Simulation summary

When a neutral C interstitial in Ta2WMoP4 (Amm2) (24-atom cell) is calculated with GGA-PBEsol, the near-Fermi-level density of states (DOS, window half-width ≈ 0.4 eV) is 0.327 states/eV per atom.